{"formula": "nitrogen-on-oxygen substitutional defect in InGaZnO4 (amorphous)", "case": "local environment of the original O: three Zn–O bonds (1.92, 1.95, 2.22 Å), one In–O bond (2.09 Å)", "xc": "r2SCAN", "remark": "a learned potential made the glass; not checked against measurements, and a related check on crystals missed; one site in one model", "energy of the oxygen vacancy filling reaction with half a molecule of N2 (defect charge 0 unfilled and -1 filled, Fermi level at the conduction band minimum, negative if favoured) [eV]": 0.88, "energy of the oxygen vacancy filling reaction with half a molecule of N2 (defect charge +2 unfilled and -1 filled, Fermi level at the conduction band minimum, negative if favoured) [eV]": 0.99}
{"formula": "O-site F dopant in amorphous InGaZnO (In/Ga/Zn = 1/1/2)", "case": "O site originally coordinated by Ga (1.82 Å) and two Zn (1.96 and 1.97 Å)", "xc": "HISS", "remark": "a learned potential made the glass; not checked against measurements; one site in one model", "energy of the oxygen vacancy filling reaction with half a molecule of F2 (defect charge 0 unfilled and +1 filled, Fermi level at the conduction band minimum, negative if favoured) [eV]": -4.41, "energy of the oxygen vacancy filling reaction with half a molecule of F2 (defect charge +2 unfilled and +1 filled, Fermi level at the conduction band minimum, negative if favoured) [eV]": -5.18}
{"formula": "N on O's site in amorphous In-Ga-Zn oxide (In:Ga:Zn = 2:1:1)", "case": "at an O site originally bonded to In at 2.02 Å, In at 2.06 Å, In at 2.12 Å", "xc": "HISS", "remark": "a learned potential made the glass; not checked against measurements, and a related check on crystals missed; one site in one model", "energy of the oxygen vacancy filling reaction with half a molecule of N2 (defect charge 0 unfilled and -1 filled, Fermi level at the conduction band minimum, negative if favoured) [eV]": 1.07, "energy of the oxygen vacancy filling reaction with half a molecule of N2 (defect charge +2 unfilled and -1 filled, Fermi level at the conduction band minimum, negative if favoured) [eV]": 0.01}
{"formula": "amorphous indium gallium oxide (1:2 In:Ga) with one O replaced by F", "case": "O site originally coordinated by Ga (1.78 Å) and two In (2.05 and 2.12 Å)", "xc": "r2SCAN", "remark": "a learned potential made the glass; not checked against measurements; one site in one model", "energy of the oxygen vacancy filling reaction with half a molecule of F2 (defect charge 0 unfilled and +1 filled, Fermi level at the conduction band minimum, negative if favoured) [eV]": -4.32, "energy of the oxygen vacancy filling reaction with half a molecule of F2 (defect charge +2 unfilled and +1 filled, Fermi level at the conduction band minimum, negative if favoured) [eV]": -5.49}